Simulation summary

At the G0W0@r2SCAN level, Ca2ZnH6 (space group Fm-3m) (start: r²SCAN) shows an excess of the least direct gap over the band gap by G0W0 from r2SCAN of 0.00 eV.